Calculated properties

## F-covered Ge(111) with one adatom bound to each topmost Ge, etch step (*Ge)3GeF + H(g) → (*Ge)2GeHF + *Ge• (H• breaking the Ge-Ge back bond), 1.25 nm² supercell
r2SCAN+rVV10 results
remark: this method missed its lab check on barriers; for an etchant aimed at that atom, though a free one may go elsewhere; no saddle was found; semilocal DFT tends to lower or remove radicals' barriers
activation barrier (from the start of the path): 0.00 eV